Calculated properties

When an In atom (bonded to 5 O; to 6 O without the defect; 2.35 Å from the defect) at an O vacancy holding one H (charge +1; as H on metal; the missing O was bonded to 2 In and 1 Zn; nearest metals Zn at 1.9 Å, In at 2.1 Å, In at 2.3 Å, Ga at 3.2 Å and Ga at 3.3 Å) in amorphous InGaZnO₄ quenched at 270 K/ps is calculated with DFT-r2SCAN (remark: such values missed their lab check, which had only other elements; a learned potential made the glass), the ¹¹⁵In quadrupolar coupling constant C_Q is 222 MHz and the electric-field-gradient (EFG) asymmetry η is 0.40.